[rev-vdW-DF2] the reaction SiH3Cl* → SiH2Cl* + H* on Si-terminated tetragonal MoSi2(112) precovered with 9.7 CO per nm², 1.24 nm² cell (remark: the layer has a lower arrangement that the search missed; the surface itself rearranges; counts from the reactant's rearranged layer; the top may be too high, as its layer is in a higher form than the reactant's; may include a further rebuilding of the surface): d(Si–H) at the transition state for the bond being cleaved = 1.74 Å, transition-state imaginary-mode wavenumber with immobile slab atoms, sign dropped = 73 cm-1, Bader charge on the adsorbate in the transition state (net) = -0.18 e, zero-point energy correction to the forward activation energy = -0.03 eV
[rev-vdW-DF2] surface reaction Si2H6* + I* ⟶ SiH3SiH2* + HI* over Si-terminated Mo3Si(110) with 5.9 nm⁻² of preadsorbed I, supercell area of 1.35 nm² (remark: the barrier may be too high, as the path starts above the reactants' lowest state; the layer rearranges into a higher form than its reference, and a lower one may exist): d(Si–H) at the transition state for the bond being cleaved = 2.06 Å, H–I distance in the transition state, forming bond = 1.90 Å, transition-state imaginary-mode wavenumber with immobile slab atoms, sign dropped = 515 cm-1, Bader charge on the adsorbate in the transition state (net) = -0.43 e, zero-point energy correction to the forward activation energy = -0.11 eV